hexagonal Hf₃In₂B₄ (P6̄m2, No. 187) was studied in r²SCAN, where its mean specific surface energy of the Wulff polyhedron equals 0.96 J m⁻², its surface area fraction of the dominant form on the equilibrium crystal shape equals 69 %, its Wulff shape flatness equals 4.13, its Wulff shape elongation equals 1, its Wulff shape sphericity Ψ equals 0.66 and its formation energy of a 5 nm nanoparticle equals -0.598 eV/atom. Within r²SCAN, tetragonal Sr₄As₂Se (I4̄2d, No. 122) is found to have a density of 4.56 g cm⁻³, an energy relative to competing phases of -14 meV/atom and a cohesive energy (E_coh) of 3.86 eV/atom. rhombohedral CoSc₃O₆ (R3̄, No. 148) was studied in HSE, where its computed band gap Eg equals 4.54 eV. Within r²SCAN, hexagonal WReBe₄ (P6₃mc, No. 186) is found to have a density of 11.21 g cm⁻³, a cohesive energy (E_coh) of 5.51 eV/atom and a DOS at EF of 0.219 per eV per atom. Within r²SCAN, the (310) surface of Cr5B3 (I4/mcm) (no spin) is found to have a work function Φ of 4.53 eV. When Cr5B3 (I4/mcm) is measured, the work function is 2.74 eV (298 K). Within r2SCAN+rVV10, monoclinic NaBiTe₂(110) (C2/c, No. 15) is found to have a surface energy γ of 0.30 J m⁻². C54 TiGe2 (Fddd) was studied in r²SCAN, where its shear modulus equals 92 GPa and its Young modulus equals 221 GPa. trigonal NbIr₃Au₂ (P3̄m1, No. 164) was studied in r²SCAN, where its bulk modulus B0 equals 242 GPa. Within r2SCAN+rVV10, trigonal Pt₅Te₈ (P3̄m1, No. 164) is found to have a shear modulus of 25 GPa and a Young modulus of 66 GPa. Within HSE, rhombohedral Na₂Li₄Mg₁₀O₁₃ (R3̄m, No. 166) is found to have a computed band gap Eg of 0.00 eV. Interstitial H in TaNiB2 (I41/amd) was studied in r²SCAN, where its interstitial hydrogen binding energy equals -1.14 eV, its relaxation volume Ω_rel of an interstitial hydrogen atom equals 2.4 Å^3 and its M_tot(host cell + one H atom) − M_tot(host cell) equals 0.08 μB. alpha-quartz SiO2 (P3221) was studied in r2SCAN+rVV10, where its bulk modulus B0 equals 43 GPa. Experiment gives it a bulk modulus of 36.4 GPa (quartz, isothermal, static compression). Within HSE, 9R-SiC (R3m) is found to have a magnetic moment of 0.00 μ_B/atom. Ba23PbSb8(BO3)8 (P3m1) was studied in r²SCAN, where its density equals 5.05 g cm⁻³, its energy relative to competing phases equals 22 meV/atom and its cohesive energy (E_coh) equals 5.41 eV/atom. A Hᵢ center in orthorhombic Cu₂ZnSiTe₄ (Pmn2₁, No. 31) was studied in r2SCAN, against HSE06's band edges, where its donor depth below Ec equals 0.94 eV, its acceptor ionization energy ΔEA from the valence band edge equals 0.23 eV, its trap depth of the deepest defect level, relative to the nearest band edge equals 0.23 eV and its formation energy of H_i⁺ at the VBM equals 1.54 eV. tetragonal NaLiMg₄GaAlTe₈ (P4̄2m, No. 111) was studied in r2SCAN+rVV10, where its mean atomic volume equals 32.6 Å^3/atom.